{"compound": "bare W(110)", "system": "reaction [C4H9S]* + WF6 → F* + [C4H9S]WF5* at a full inhibitor layer of butanethiol (bound by BuSH → C4H9S* + ½ H2; 6.1 per nm²), 1.48 nm² cell", "method": "optB88-vdW//r2SCAN+rVV10", "remark": "not checked against measurements", "reaction energy before product desorption, relative to the separated reactants [eV]": 0.04, "reaction energy between isolated reactants and isolated products [eV]": 2.13}
{"compound": "pristine Ru(0001)", "system": "reaction Hf(NMe2)4 → C8H23HfN4* + H* (by C-H scission; Hf(NMe2)4 = tetrakis(dimethylamido)hafnium) at a full inhibitor layer of octylphosphonic acid (bound by OctPO3H2 → PC8H18O3* + ½ H2; 5.7 per nm²), lateral cell area: 1.57 nm²", "method": "r2SCAN+rVV10", "remark": "not checked against measurements; a structure isn't fully relaxed; a surface atom is drawn up, over an unknown barrier; from a constrained structure, not a true saddle", "ΔE‡ relative to the separated reactants [eV]": 9.34, "surface reaction barrier starting from the adsorbed state [eV]": 9.91, "transition-state energy difference between the inhibited and uninhibited surfaces (inhibited − uninhibited, each at its best site) [eV]": 12.91}
{"compound": "disordered RuO2 layer on Ru(0001), with 3.8 OH per nm² (a model of ruthenium's native oxide)", "system": "reaction O-H* + Ru(EtCp)2 → O-Ru(EtCp)* + EtCpH (Ru(EtCp)2 = bis(ethylcyclopentadienyl)ruthenium) at a full inhibitor layer of pyridine (bound by pyridine → pyridine*; 1.9 per nm²), 1.57 nm² cell, gas at 10 Pa", "method": "transition-state theory on optB88-vdW//r2SCAN+rVV10", "remark": "not checked against measurements; an unconfirmed saddle; its electronic state is in doubt; one patch of a glass that a learned potential made; the reference layer relaxed to a lower form; the separated products may be too high; with estimated vibrations", "log₁₀ of the net reaction rate per surface site (s⁻¹) at 150 °C, side reactions ignored": -7.5, "log₁₀ of the net reaction rate per surface site (s⁻¹) at 250 °C, side reactions ignored": -5.5, "log₁₀ of the net reaction rate per surface site (s⁻¹) at 350 °C, side reactions ignored": -4.8}
{"compound": "amorphous Al2O3 with 7.2 OH per nm²", "system": "reaction O-H* + MoCl5 → O-MoCl4* + HCl at a full inhibitor layer of FC6H4NH2 (bound by FC6H4NH2 + OH* → C6H5NF* + H2O; 3.6 per nm²), less one molecule per cell,, 1.11 nm² cell", "method": "r2SCAN+rVV10", "remark": "not checked against measurements; one patch of a glass that a learned potential made; other bonds change too; the slab has a lower form", "reaction energy before product desorption, relative to the separated reactants [eV]": -0.78, "reaction energy between isolated reactants and isolated products [eV]": -0.80}
{"compound": "amorphous HfO2 with 6.7 OH per 100 Å² of surface", "system": "tris(cyclopentadienyl)lanthanum adsorbed, lateral cell area: 1.19 nm²", "method": "transition-state theory on optB88-vdW//r2SCAN+rVV10", "remark": "not checked against measurements; one patch of a glass that a learned potential made", "Arrhenius E_des for intact molecular desorption at 250 °C [eV]": 1.56, "log10 k_des (k_des in s⁻¹) for desorption of the intact molecule at 150 °C": 0.0, "log10 k_des (k_des in s⁻¹) for desorption of the intact molecule at 250 °C": 3.6, "log10 k_des (k_des in s⁻¹) for desorption of the intact molecule at 350 °C": 6.0, "log10 k_des (k_des in s⁻¹) for desorption of the intact molecule at 450 °C": 7.7}
{"compound": "clean TiN(100)", "system": "reaction NiCp2 → Ni(C5H5)* + C5H5* (NiCp2 = bis(cyclopentadienyl)nickel), lateral cell area: 1.16 nm²", "method": "RPBE//r2SCAN+rVV10", "remark": "not checked against measurements", "reaction energy before product desorption, relative to the separated reactants [eV]": -1.09}
{"compound": "Mo(110)-(2×1)-O (0.5 ML, threefold hollow sites)", "system": "HfCl4 adsorbed on a full inhibitor layer of butanethiol (bound by BuSH → C4H9S* + ½ H2; 5.0 per nm²), less one molecule per cell,, 1.82 nm² surface unit cell, gas-phase pressure of 10 Pa", "method": "transition-state theory on r2SCAN+rVV10", "remark": "not checked against measurements; the reference layer relaxed to a lower form; with estimated vibrations", "common logarithm of the fraction of sites occupied by the intact molecule at equilibrium at 250 °C, disregarding reactions": -9.2}
{"compound": "amorphous Si3N4 with 4.3 NH2 and 4.3 NH per nm²", "system": "reaction N-H* + Ir(MeCp)(chd) → N-Ir(MeCp)(chd·H)* (Ir(MeCp)(chd) = (1,3-cyclohexadiene)(methylcyclopentadienyl)iridium), 1.16 nm² cell", "method": "optB88-vdW//r2SCAN+rVV10", "remark": "not checked against measurements; its edge-sharing tetrahedra may be unusually reactive; one patch of a glass that a learned potential made; the slab has a lower form", "annealed-surface reaction energy, separated reactants to adsorbed products [eV]": -0.22}
{"compound": "bare NiAl(110)", "system": "reaction MoO2Cl2 → MoO2Cl* + Cl* at a full inhibitor layer of butanethiol (bound by BuSH → C4H9S* + ½ H2; 6.5 per nm²), 0.92 nm² cell", "method": "optB88-vdW//r2SCAN+rVV10", "remark": "not checked against measurements; an inhibitor lifts off the surface, over an unknown barrier; from a constrained structure, not a true saddle; includes a rearrangement of the surface; the inhibitors move aside, over an unknown barrier; the top may be a constrained point on the way into the layer", "ΔE‡ relative to the separated reactants [eV]": 0.37, "surface reaction barrier starting from the adsorbed state [eV]": 1.06, "transition-state energy difference between the inhibited and uninhibited surfaces (inhibited − uninhibited, each at its best site) [eV]": 2.68}
{"compound": "bare C54-TiSi2(001)", "system": "reaction C5H4N* + H2O → pyridine + OH* at a full inhibitor layer of pyridine (bound by pyridine → C5H4N* + H*; 3.8 per nm²), 1.57 nm² cell, gas at 10 Pa", "method": "transition-state theory on r2SCAN+rVV10", "remark": "this method missed its lab check on layers' densities and losses; the slab has a lower form", "Arrhenius activation energy at 250 °C, relative to the adsorbed state [eV]": 0.68, "base-10 logarithm of the Arrhenius A factor for reaction from the adsorbed precursor state in s⁻¹ at 250 °C": 13.4, "base-10 logarithm of the unimolecular rate constant from the adsorbed state in s⁻¹ at 250 °C": 6.8, "base-10 logarithm of the reactive sticking coefficient, 250 °C": -6.2}
{"compound": "hydrogen-passivated Si0.5Ge0.5(100)-(2×1) surface with a single H on every dimer atom", "system": "reaction MoOCl4 → MoCl4* + O*, 1.22 nm² surface unit cell, gas-phase pressure of 10 Pa", "method": "transition-state theory on optB88-vdW//r2SCAN+rVV10", "remark": "r2SCAN+rVV10 missed its lab check on sticking probabilities; a higher saddle may lie on the way; one random arrangement of the alloy; other bonds change too; with estimated vibrations", "log10 of the reverse rate constant in s⁻¹ at 250 °C": 0.7}
{"compound": "amorphous SiO2 with 4.1 OH per 100 Å² of surface", "system": "reaction C6H15Si* + H2O → C6H16OSi + H* at a full inhibitor layer of butyl(dimethylamino)dimethylsilane (bound by SiMe2(nBu)(NMe2) + H* → SiC6H15* + C2H7N; 2.1 per nm²), lateral cell area: 1.45 nm²", "method": "rev-vdW-DF2//r2SCAN+rVV10", "remark": "r2SCAN+rVV10 missed its lab check on layers' densities and losses; a higher saddle may lie on the way; one patch of a glass that a learned potential made; the slab has a lower form", "surface reaction barrier starting from the adsorbed state [eV]": 1.32, "ΔE‡ relative to the separated reactants [eV]": 0.89}
{"compound": "4H-SiC(0001), with one OH on each top Si atom", "system": "reaction O-H* + Hf(MeCp)2Me(OMe) → O-Hf(MeCp)2(OMe)* + CH4 (Hf(MeCp)2Me(OMe) = methoxo(methyl)bis(methylcyclopentadienyl)hafnium), 0.98 nm² cell, gas at 10 Pa", "method": "transition-state theory on ωB97M-V//r2SCAN+rVV10", "remark": "not checked against measurements; on the hexagonally stacked one of this polytype's two terraces", "EA (Arrhenius) for volatile product desorption at 250 °C [eV]": 0.10, "log10 of the rate coefficient for desorption of the gaseous product in s⁻¹ at 250 °C": 12.5}
{"compound": "pristine Cu(111)", "system": "HfCl4 adsorbed on a full inhibitor layer of 1,2-ethanedithiol (bound by ethanedithiol → C2H5S2* + ½ H2; 6.1 per nm²), 1.48 nm² surface unit cell, gas-phase pressure of 10 Pa", "method": "transition-state theory on optB88-vdW//r2SCAN+rVV10", "remark": "not checked against measurements; with estimated vibrations", "common logarithm of the fraction of sites occupied by the intact molecule at equilibrium at 250 °C, disregarding reactions": -5.4}
{"compound": "pristine Co(0001)", "system": "(1-ethyl-1,4-cyclohexadiene)(ethylbenzene)ruthenium adsorbed, 1.47 nm² surface unit cell, gas-phase pressure of 10 Pa", "method": "transition-state theory on optB88-vdW//r2SCAN+rVV10", "remark": "not checked against measurements; the adsorbed molecule has a nearly broken bond", "common logarithm of the fraction of sites occupied by the intact molecule at equilibrium at 250 °C, disregarding reactions": 0.0}
{"compound": "amorphous Ta2O5 with 4.7 OH per 100 Å² of surface", "system": "reaction MoCl5 → MoCl4* + Cl* at a full inhibitor layer of butanethiol (bound by BuSH + OH* → C4H9S* + H2O; 3.1 per nm²), less one molecule per cell,, lateral cell area: 1.27 nm²", "method": "rev-vdW-DF2//r2SCAN+rVV10", "remark": "not checked against measurements; in the adsorbed product the ligand only bridges to the surface; one patch of a glass that a learned potential made; other bonds change too; the inhibitors move aside, over an unknown barrier; the slab has a lower form", "reaction energy before product desorption, relative to the separated reactants [eV]": -1.15}
{"compound": "2×1-reconstructed Si(100) with both atoms of each dimer terminated by one Cl apiece", "system": "reaction Ru(tmm)(CO)3 → Ru(tmm)(CO)2* + CO (Ru(tmm)(CO)3 = tricarbonyl(trimethylenemethane)ruthenium), 1.18 nm² surface unit cell, gas-phase pressure of 10 Pa", "method": "transition-state theory on r2SCAN+rVV10", "remark": "this method missed its lab check on sticking probabilities", "Arrhenius activation energy at 250 °C, relative to the adsorbed state [eV]": 1.87, "base-10 logarithm of the Arrhenius A factor for reaction from the adsorbed precursor state in s⁻¹ at 250 °C": 13.9, "base-10 logarithm of the unimolecular rate constant from the adsorbed state in s⁻¹ at 250 °C": -4.0, "log10 of the reverse rate constant in s⁻¹ at 250 °C": 8.4, "base-10 logarithm of the reactive sticking coefficient, 250 °C": -18.3}
{"compound": "w-CoO(0001) with a bridging OH density of 5.7 × 10¹⁴ cm⁻² (Co native oxide model)", "system": "reaction O-H* + Ru(EtCp)2 → O-Ru(EtCp)* + EtCpH (Ru(EtCp)2 = bis(ethylcyclopentadienyl)ruthenium) at a full inhibitor layer of butylphosphonic acid (bound by BuPO3H2 → PC4H10O3* + H*; 2.8 per nm²), 1.40 nm² surface unit cell, gas-phase pressure of 10 Pa", "method": "transition-state theory on optB88-vdW//r2SCAN+rVV10", "remark": "not checked against measurements; an unconfirmed saddle; other bonds change too; the separated products may be too high; this method nearly closes the oxide's gap; with estimated vibrations", "log₁₀ of the net reaction rate per surface site (s⁻¹) at 150 °C, side reactions ignored": -34.3, "log₁₀ of the net reaction rate per surface site (s⁻¹) at 250 °C, side reactions ignored": -27.7, "log₁₀ of the net reaction rate per surface site (s⁻¹) at 350 °C, side reactions ignored": -23.4}
{"compound": "bare TaN(100) (cubic, distorted)", "system": "reaction C2H3O2* → CH3* + CO2 at a full inhibitor layer of acetic acid (bound by AcOH → C2H3O2* + ½ H2; 5.2 per nm²), lateral cell area: 1.54 nm²", "method": "transition-state theory on rev-vdW-DF2//r2SCAN+rVV10", "remark": "r2SCAN+rVV10 missed its lab check on layers' densities and losses; a structure isn't fully relaxed; the ideal slab's distortion is peculiar to this cell; with estimated vibrations", "EA (Arrhenius) for volatile product desorption at 250 °C [eV]": 0.55, "log10 of the rate coefficient for desorption of the gaseous product in s⁻¹ at 250 °C": 10.6}